DFT results

Q: What does r²SCAN+rVV10 give for the (001) surface of C18H32MnN2O8P2 [P-1] (ending in H over CH4, C3H2 (out of C3H3), 2 H (out of H2N), PO (out of HPO) and O, from the bulk band edges)?
A: The electron affinity (EA) is 3.91 eV.

Q: What does r²SCAN give for the (0001) surface of hexagonal NiSe [P63/mmc] (ending in half a plane of Se over Ni, from the bulk band edges)?
A: The electron affinity (EA) is 5.27 eV.

Q: What does r²SCAN give for the monoclinic CuAlTeSe(11-1) surface [Cc, monoclinic] (Se-terminated, with Al beneath, from the bulk band edges)?
A: The electron affinity (EA) is 3.58 eV.

Task: estimate the r²SCAN result for the orthorhombic Zn2SiO5(110) surface [Imm2, orthorhombic] (terminated by half a layer of O, with ZnO beneath, from the bulk band edges).
Answer: electron affinity (EA) 4.22 eV

Q: What does r²SCAN give for the tetragonal Cu2InO4(101) surface [I41/a, tetragonal] (O-terminated, with O and 3 Cu beneath, from the bulk band edges)?
A: The electron affinity (EA) is 6.41 eV.

Task: estimate the r²SCAN+U result for the triclinic Fe5(PO4)4(01-1) surface [P-1, triclinic] (FeO-terminated, with O beneath, from the bulk band edges).
Answer: electron affinity (EA) 5.28 eV

Q: What does r²SCAN+rVV10 give for the orthorhombic Ba2SnS4(010) surface [Ama2, orthorhombic] (terminated by half a layer of Ba, with S beneath, from the bulk band edges)?
A: The electron affinity (EA) is 1.67 eV.

Q: What does HSE06 give for the triclinic Cs2H2SiP4O14(001) surface [P-1, triclinic] (Cs-terminated, with O and O beneath, from the bulk band edges)?
A: The electron affinity (EA) is 0.05 eV.

Task: estimate the HSE06 result for the monoclinic Ca2B6O11(010) surface [P21/c, monoclinic] (O-terminated, with Ca, O and BO beneath, from the bulk band edges).
Answer: electron affinity (EA) 0.14 eV

Q: What does r²SCAN give for the tetragonal Sr2BiGaO6(110) surface [I4/m, tetragonal] (terminated by half a layer of Sr2O2, with O beneath, from the bulk band edges)?
A: The electron affinity (EA) is 4.25 eV.

Task: estimate the r²SCAN+rVV10 result for the monoclinic TlAlBr4(001) surface [P2/c, monoclinic] (terminated by half a layer of Tl, with Br beneath, from the bulk band edges).
Answer: electron affinity (EA) 2.18 eV

Task: estimate the r²SCAN+rVV10 result for the monoclinic Cd3Tl2Sb3(20-1) surface [C2/m, monoclinic] (Tl-terminated, with Cd beneath, from the bulk band edges).
Answer: electron affinity (EA) 3.95 eV

Q: What does HSE06 give for the triclinic Ag2Cr2O7(10-1) surface [P-1, triclinic] (terminated by O (out of CrO), with O, O, Cr (out of CrO) and CrO beneath, from the bulk band edges)?
A: The electron affinity (EA) is 5.73 eV.

Q: What does HSE06 give for the trigonal MgZnSnF6(10-10) surface [P312, trigonal] (Zn-terminated, with 2 F beneath, from the bulk band edges)?
A: The electron affinity (EA) is 2.08 eV.

Q: What does HSE06 give for the tetragonal In3GaSb4(110) surface [I-42m, tetragonal] (InGaSb2-terminated, with Sb beneath, from the bulk band edges)?
A: The electron affinity (EA) is 4.41 eV.

Q: What does r²SCAN give for the triclinic Ag2CdZn3Ga2S8(001) surface [P1, triclinic] (AgGaS2-terminated, with S beneath, from the bulk band edges)?
A: The electron affinity (EA) is 4.13 eV.

Q: What does HSE06 give for the 2H delafossite AgAlO2(10-10) surface (AgO2-terminated, with 2 Al beneath, from the bulk band edges)?
A: The electron affinity (EA) is 3.53 eV.

Task: estimate the HSE06 result for the (11-20) surface of Ca2YSbO6 [R-3] (ending in O over O and O, from the bulk band edges).
Answer: electron affinity (EA) 1.27 eV

Q: What does r²SCAN+U give for the trigonal BaMgNiF6(10-10) surface [P-31c, trigonal] (terminated by half a layer of Ba2F4, with MgNi beneath, from the bulk band edges)?
A: The electron affinity (EA) is 1.49 eV.

Task: estimate the HSE06 result for the tetragonal CuHg2GaS4(102) surface [I-4, tetragonal] (S-terminated, with CuHg2GaS2 beneath, from the bulk band edges).
Answer: electron affinity (EA) 4.99 eV

Task: estimate the r²SCAN result for the tetragonal Cu2GaBS4(101) surface [I-4, tetragonal] (S-terminated, with B, S and Ga beneath, from the bulk band edges).
Answer: electron affinity (EA) 3.46 eV

Task: estimate the r²SCAN result for the (001) surface of Cu2In2SeS3 [C2] (ending in Cu over S, from the bulk band edges).
Answer: electron affinity (EA) 4.93 eV

Q: What does r²SCAN give for the (010) surface of PtSnS [Pca21] (ending in S over Pt, from the bulk band edges)?
A: The electron affinity (EA) is 5.12 eV.

Task: estimate the r²SCAN result for the (02-21) surface of Ag3AuS2 [R32] (ending in S over Ag, from the bulk band edges).
Answer: electron affinity (EA) 4.36 eV

Q: What does r²SCAN+U give for a (010)-oriented surface of orthorhombic MnFeO(BO3) [Pnma, orthorhombic] (terminated by half a layer of MnFeO(BO3), with MnFeO(BO3) beneath, from the bulk band edges)?
A: The electron affinity (EA) is 3.84 eV.

Task: estimate the HSE06 result for the monoclinic Cd2Ge2AsP3(11-1) surface [C2, monoclinic] (P-terminated, with Ge beneath, from the bulk band edges).
Answer: electron affinity (EA) 4.17 eV

Task: estimate the HSE06 result for a (010)-oriented surface of orthorhombic Bi(HSeO3)(SeO3) [Cmc21, orthorhombic] (O-terminated, with H beneath, from the bulk band edges).
Answer: electron affinity (EA) 2.60 eV

Q: What does r²SCAN give for the (010) surface of BaCuTe2O7 [Ama2] (ending in Ba over 2 O, from the bulk band edges)?
A: The electron affinity (EA) is 2.84 eV.

When Mg3Sb2 (P-3m1) is measured, the electron affinity is 3 eV.
Q: What does r²SCAN+rVV10 give for the anti-La2O3-type Mg3Sb2(01-11) surface (Sb-terminated, with Mg beneath, from the bulk band edges)?
A: The electron affinity (EA) is 4.57 eV.

Task: estimate the r²SCAN result for the tetragonal LaCuOSe(001) surface [P4/nmm, tetragonal] (terminated by half a layer of Cu, with Se beneath, from the bulk band edges).
Answer: electron affinity (EA) 3.30 eV

Task: estimate the r²SCAN+rVV10 result for the triclinic AuSb2F12(101) surface [P-1, triclinic] (terminated by 2 F, with F beneath, from the bulk band edges).
Answer: electron affinity (EA) 7.62 eV

Task: estimate the r²SCAN+rVV10 result for the (11-20) surface of KZnAs [P63/mmc] (ending in half a plane of KZnAs over KZnAs, from the bulk band edges).
Answer: electron affinity (EA) 2.85 eV